PBE0-D3(BJ)/SMD//B3LYP-D4 with 12 explicit outer waters run on the aqueous equilibrium [Cd(H2O)7]²⁺ + C2H4O7P2⁴⁻ ⇌ [Cd(C2H4O7P2)(H2O)4]²⁻ + 3 H2O, ligand, in any protonation state: 1-hydroxyethane-1,1-diphosphonate (remark: the same calculation in ωB97M-V/SMD missed its lab check; the method's mean absolute error on like measurements is 2.2 log units) finished: log10 of the binding constant at 25 °C = 15.8
ωB97M-V/SMD//B3LYP-D4 with 12 explicit outer waters run on formation of [Fe(C3H4N2)(OH)(H2O)4]²⁺ from [Fe(H2O)6]³⁺ and C3H3N2⁻ in aqueous solution with release of H2O, ligand, in any protonation state: imidazole (remark: this method missed its lab check; the method's mean absolute error on like measurements is 1.8 log units; a structure keeps a stray imaginary mode) finished: log10 of the binding constant at 25 °C = 17.7, standard Gibbs energy of reaction at 25 °C = -101.2 kJ/mol